formula	case	method	vertical distance from the center of mass (COM) to the sheet's midplane [Å]	radial distance of the mass center from the surface normal through the defect center [Å]	angle between the line from the molecule's F to its H and the normal that points away from the sheet [degrees]	atoms-in-molecules (AIM) net charge of the molecule [e]	minimum H(molecule)–O(membrane) separation [Å]	r_FH of the molecule [Å]
one HF molecule on free-standing graphene with a 16-atom hole (four rings, fused as in pyrene) whose 10 rim atoms are replaced by O	in its physisorption well	r2SCAN+rVV10	1.90	2.65	147	-0.02	1.86	0.938